formula; space group; system; method; remark; result
TiSi; Pnma; interstitial B, most stable site, B next to 2 Si and 4 Ti, B taken from α-rhombohedral B; RPBE on rescaled r2SCAN geometries; not checked against measurements; solution energy E_sol excluding zero-point energy 1.34 eV
one excess Cu atom in hydrogenated a-SiN at 20 at.% H; -; q = +2 e, Fermi level in mid-gap, arithmetic mean over the global-minimum sites of the cells; DFT-r2SCAN; "not checked against measurements; the glass is a bond-switching model; the glass settled further in some cells; the guest binds to a flaw of the glass in some cells"; "dissolution energy relative to bulk Cu 3.78 eV; dissolution energy with respect to a free Cu atom -0.12 eV"
additional gold atom in the amorphous As2Se3 matrix; -; q = +1 e, Fermi level in mid-gap, arithmetic mean over the global-minimum sites of the cells; r2SCAN+rVV10 on r2SCAN geometries; "not checked against measurements; a learned potential made the glass; the guest binds to a flaw of the glass in some cells"; "dissolution energy relative to bulk Au 0.27 eV; dissolution energy with respect to a free Au atom -3.55 eV"
Ta4N3; I4/mmm; Al on N's site, an ordered alloy, the lowest of the inequivalent sites, rich limits set by the pure elements or spontaneous vacancies, ignoring other compounds; optB86b-vdW on r2SCAN geometries; not checked against measurements; "E_sol(Al), Ta-rich, μ_Al = E_bulk(Al) 5.50 eV; E_sol(Al), N-rich, μ_Al = E_bulk(Al) 6.56 eV"
Mo; Im-3m; He trapped at a vacancy, He next to 14 Mo, including the vacancy's formation, He taken from He gas; PBEsol on rescaled r2SCAN geometries; not checked against measurements; "solution energy E_sol excluding zero-point energy 4.59 eV; ZPE-corrected solution energy (ZPE from r2SCAN) 4.66 eV"
SiO2 with an amorphous structure; -; one CO molecule, deepest energy well in a single cell, centered 3.26 Å from the closest atom of the undisturbed matrix, with a closest contact of 3.16 Å between C and O; PBE0-D3(BJ) on r2SCAN+rVV10 geometries; "not checked against measurements; a learned potential made the glass"; gas insertion energy E_ins (w.r.t. the free gas, negative for binding) -0.31 eV
extra Al atom in borophosphosilicate glass with 3 B and 2 P per 14 Si; -; total cell charge 0, mean over cells of the lowest-energy site; DD-PBE0 on r2SCAN geometries; "not checked against measurements; the glass is a bond-switching model"; dissolution energy with respect to a free Al atom -4.51 eV
hydrogenated amorphous silicon carbide (SiC:H) with 42% H (modelled as Si40C44H60); -; one N2 molecule, at one cell's lowest site, centred 2.46 Å from the nearest atom of the undisturbed glass, closest contact N to H 2.40 Å; r2SCAN+rVV10; "not checked against measurements; the glass is a bond-switching model"; "gas insertion energy E_ins (w.r.t. the free gas, negative for binding) -0.18 eV; ZPE correction to E_sol 0.03 eV"
RuAl; Pm-3m; Pt on Al's site; RPBE on r2SCAN geometries; not checked against measurements; E_sol(Pt), μ_Pt = E_bulk(Pt), μ_Al = E_bulk(Al) 1.73 eV
cubic AlNi; Pm-3m; Cl at a vacancy trap on the Al sublattice, Cl neighbouring 8 Ni and 5 Al, vacancy creation included, Cl from HCl precursor giving off H2, Al removed to its elemental phase; RPBE on rescaled r2SCAN geometries; not checked against measurements; "solution energy E_sol excluding zero-point energy 4.84 eV; ZPE-corrected solution energy (ZPE from r2SCAN) 4.82 eV"
tetragonal Ti2N; P42/mnm; substitutional Ge impurity at the N site; PBEsol on r2SCAN geometries; not checked against measurements; solution energy of Ge relative to bulk Ge and N2 6.14 eV
hexagonal TaN; P-6m2; F at a vacancy trap on the Ta sublattice, F coordination: 2 Ta + 4 N, incl. E_f(V_Ta) vs. elemental Ta, F source: HF, H2 released; RPBE on rescaled r2SCAN geometries; not checked against measurements; "solution energy E_sol excluding zero-point energy 3.86 eV; ZPE-corrected solution energy (ZPE from r2SCAN) 3.84 eV"